formula  symmetry  method  result
Ag1 Cs2 H3  C2/c, #15  r2SCAN shifted to the HSE06 gap  direct-transition absorption onset at α = 1 × 10⁴ cm⁻¹ 3.21 eV; calculated offset of the absorption onset above the band gap 0.36 eV; direct-transition absorption onset at α = 10 × 10⁴ cm⁻¹ 3.96 eV; direct-transition absorption coefficient α(589 nm) 0.00 per μm; ideal PCE at 0.5 μm absorber thickness (direct transitions only) 2.4 %
PdPtAuBi  F-43m  r²SCAN  number of electrons in occupied 4d states per Pd atom 9.4; normalized first moment of the occupied Pd 4d projected density of states about EF -2.64 eV; number of electrons in occupied 5d states per Pt atom 9.2; normalized first moment of the occupied Pt 5d projected density of states about EF -2.90 eV; number of electrons in occupied 5d states per Au atom 9.7; normalized first moment of the occupied Au 5d projected density of states about EF -4.33 eV